DFT results

At the PET-OMat-S (machine-learned potential) level, a Zr_Nb center in 1T-NbTe2 (1-in-9 replacement) (remark: doubtful: it includes the strain energy of another functional's geometry) shows a substitution energy of -1.20 eV.